{"compound": "CoAlO₃", "space_group": "R3̄", "method": "r2SCAN+U", "average phonon frequency of the Co atoms [cm-1]": 359, "average phonon frequency of the Al atoms [cm-1]": 425, "average phonon frequency of the O atoms [cm-1]": 552}
{"compound": "BaCu₈P₄", "space_group": "I4/m", "method": "r2SCAN", "average phonon frequency of the Ba atoms [cm-1]": 73, "average phonon frequency of the Cu atoms [cm-1]": 136, "average phonon frequency of the P atoms [cm-1]": 273}
{"compound": "ThSi2-type YSi2", "space_group": "I41/amd", "method": "r2SCAN", "average phonon frequency of the Y atoms [cm-1]": 120, "average phonon frequency of the Si atoms [cm-1]": 261}
{"compound": "benitoite-type barium zirconium trisilicate", "method": "r2SCAN", "average phonon frequency of the Ba atoms [cm-1]": 82, "average phonon frequency of the Zr atoms [cm-1]": 233, "average phonon frequency of the Si atoms [cm-1]": 595, "average phonon frequency of the O atoms [cm-1]": 499}
{"compound": "MnP-type iron monoarsenide", "space_group": "Pnma", "method": "r2SCAN", "average phonon frequency of the Fe atoms [cm-1]": 213, "average phonon frequency of the As atoms [cm-1]": 189}
{"compound": "K₂HgO₂", "space_group": "I4/mmm", "method": "r2SCAN", "average phonon frequency of the K atoms [cm-1]": 134, "average phonon frequency of the Hg atoms [cm-1]": 86, "average phonon frequency of the O atoms [cm-1]": 340}
{"compound": "TiFe4Si3", "space_group": "P4/mmm", "method": "r2SCAN", "average phonon frequency of the Ti atoms [cm-1]": 313, "average phonon frequency of the Fe atoms [cm-1]": 281, "average phonon frequency of the Si atoms [cm-1]": 345}
{"compound": "SrZnNiF₆", "space_group": "P3̄1c", "method": "r2SCAN+U", "average phonon frequency of the Sr atoms [cm-1]": 136, "average phonon frequency of the Zn atoms [cm-1]": 193, "average phonon frequency of the Ni atoms [cm-1]": 237, "average phonon frequency of the F atoms [cm-1]": 278}